Crystal, Symmetry, System, Method, Remark, Highest phonon wavenumber at q = 0 (without LO–TO splitting) [1/cm]
HfIn5, Cmmm, -, PET-MAD-S 1.6 (machine-learned potential), without LO-TO splitting, 155
hafnium mononitride, P-62m, -, WC, without LO-TO splitting, 721
SrYF5, P-1, -, DFT (PBEsol), without LO-TO splitting, 463
ZrGe2S2Se4, C2, on the lattice of ZrHf2S2Se4, r2SCAN+rVV10, without LO-TO splitting, 328
Cd3HgSTe3, R3m, -, r2SCAN meta-GGA, without LO-TO splitting, 262
WTiS2Te2, P3m1, -, r2SCAN+rVV10, without LO-TO splitting, 396
aluminum monosulfide, P6_3/mmc, at 1.5 GPa, DFT-LDA, without LO-TO splitting, 516
BeHg3SeTe3, Pmm2, -, SOGGA, without LO-TO splitting, 458
MgLa3N, Pm-3m, -, DFT (PBEsol), without LO-TO splitting, 308
SnLiAs, R-3m, -1% biaxial strain in the (10-10) plane, PET-OMAD-S (machine-learned potential), without LO-TO splitting, 339
In2Cu2Co, P3m1, -, DFT (PBEsol), without LO-TO splitting, 224
Ru3Ta, P6_3/mmc, -, DFT (PBEsol), without LO-TO splitting, 232
Mn2MgP2, P-3m1, -, HSEsol, doubtful; without LO-TO splitting, 285
CuAl2-type iron digermanide, -, -1.6% uniaxial strain along [001], r2SCAN meta-GGA, without LO-TO splitting, 334
Mo3S3Se2Te, P3m1, +0.8% uniaxial strain along [1-100], rVV10, without LO-TO splitting, 420
BiPt4Mn4Sb3, P-43m, -, PET-OMat-S (machine-learned potential), without LO-TO splitting, 193
LiZrSe2, P-3m1, -0.75% uniaxial strain along [0001], r2SCAN meta-GGA, without LO-TO splitting, 329
AgPtCaGe2, I-4m2, -, SevenNet-0 (machine-learned potential), without LO-TO splitting, 209
SrPdAl3, I4mm, +1.12% shear strain between [001] and [110], HSE06 hybrid DFT, without LO-TO splitting, 288
GaPd3Mg2, P-3m1, -, DFT (PBEsol), without LO-TO splitting, 302
TaLuS4, P2/c, -, DFT (PBEsol), without LO-TO splitting, 431
CuCaBa, P4/nmm, -, HSE06 hybrid DFT, without LO-TO splitting, 167
CuNiSrSi, P-6m2, -, PET-OMat-S (machine-learned potential), without LO-TO splitting, 340
ZnPb4TeSe4, I4/m, -, GFN1-xTB (tight binding), without LO-TO splitting, 176
MoRh2, Immm, -, r2SCAN meta-GGA, without LO-TO splitting, 212
Pb3SSe2, P-3m1, -, PET-MAD-S 1.6 (machine-learned potential), without LO-TO splitting, 196
HgCd4SeTe4, R3m, -, DFT (PBEsol), without LO-TO splitting, 181
Pb3GeSi6, R3m, on the lattice of Sn3GeSi6, r2SCAN meta-GGA, without LO-TO splitting, 478
WMoTaC3, P-6, -, PET-OMat-S (machine-learned potential), without LO-TO splitting, 622
Ba3CdO4, Cmmm, -, r2SCAN+D3(BJ), without LO-TO splitting, 451
NbRhSb, F-43m, -, DFT (PBEsol), without LO-TO splitting, 215
Ga9NAs8, P31m, +2.4% biaxial strain in the (10-10) plane, PET-MAD-S 1.6+D3(BJ) (machine-learned potential), without LO-TO splitting, 452